{"compound": "Ru3Rh3Co", "space_group": "R3m", "system": "(11-20) surface, 5.3 Å film", "method": "DFT-PBEsol", "vacuum work function [eV]": 4.74}